Within MACE-MPA-0+D3(BJ) (machine-learned potential), the cesium potassium tin oxide CsKSn$_{2}$O$_{3}$ (C2, no. 5) is found to have a volume of 24.5 Å³ per atom.